Calculated properties

Au4Rb3Cs3I2 (C2/m); DFT-LDA; formation energy: -0.62 eV per atom
Tl2KNaBr4 (Cmmm); MS1; formation energy: -1.34 eV per atom
RhTi2Si2 (P4/mbm); hybrid DFT (HSE06) (remark: doubtful: it includes the strain energy of another functional's geometry); formation energy: -1.03 eV per atom
Cs2SeF2Br3Cl (Fmm2); DFT-LDA; formation energy: -1.67 eV per atom